In experiments on Ge0.3Si0.7 (alloy, amorphous), the optical gap is 1.5 eV (film, hydrogenated (a-Si1-xGex:H)). According to DFT (r2SCAN), ordered Ge0.3Si0.7 in C2 has a computed widest gap near the Fermi level of 0.773 eV and a computed gap between filled and empty levels of 0.773 eV.
At the mBJ level, a neutral Ag interstitial in AgCu7O4 in P2/m (24-atom cell) shows a computed widest gap near the Fermi level of 0.482 eV and a computed gap between filled and empty levels of 0.000 eV.
At the DFT (PBEsol) level, a neutral Fe-on-Ru antisite in RuFeS4 in P2/m (under +1.5% of biaxial strain in the (010) plane (on the ordered crystal's own axes), 24-atom cell) shows a computed widest gap near the Fermi level of 0.637 eV and a computed gap between filled and empty levels of 0.637 eV.
At the LAK level, Mo(W) in strontium tungstate in C2/c (substitution level 1/4) shows a computed widest gap near the Fermi level of 4.416 eV and a computed gap between filled and empty levels of 4.416 eV.
At the vdW-DF level, S substituting for N (site 4 of 4) in Mg2GeSiN4 in P21 (1 in 16) shows a computed widest gap near the Fermi level of 2.661 eV and a computed gap between filled and empty levels of 0.106 eV.
At the PBE0@PBE level, Te(Se)^0 (3-fold site) in ordered Sn0.25Ge0.75Se0.5Te0.5 in Pm (32-atom host supercell) shows a computed widest gap near the Fermi level of 0.967 eV and a computed gap between filled and empty levels of 0.967 eV.
According to DFT-LDA, O(N) (next to 4 Al) in InGa3Al2N6 in P3m1 (substitution level 1/18) (remark: doubtful) has a computed widest gap near the Fermi level of 0.388 eV.
According to DFT (PBE), V(Zn)^0 (site 3 of 4) in MgCdZn4O6 in P3m1 (36-atom host supercell) (remark: doubtful: the moment doesn't fit the electron count, so bands are partly filled on this k-mesh) has a computed widest gap near the Fermi level of 0.351 eV and a computed gap between filled and empty levels of 0.000 eV.
At the HSEsol level, La(Ca) in cotunnite-type calcium hydride (substitution level 1/8) shows a computed widest gap near the Fermi level of 3.132 eV and a computed gap between filled and empty levels of 0.000 eV.
According to AM05, Mo(S)^0 in a sheet of molybdenum disulfide (36-atom host supercell) has a computed widest gap near the Fermi level of 0.648 eV and a computed gap between filled and empty levels of 0.206 eV.
At the HSE06@PBE level, HfZr3O8 in Pmm2 shows a computed widest gap near the Fermi level of 6.171 eV and a computed gap between filled and empty levels of 6.171 eV.
According to DFT (PBEsol), MgZn3S3Se in R3m has a computed widest gap near the Fermi level of 1.583 eV and a computed gap between filled and empty levels of 1.583 eV.